## Hf4AgZnAl6 [C2/m]
DFT (PBEsol) results
E_form: -0.42 eV atom⁻¹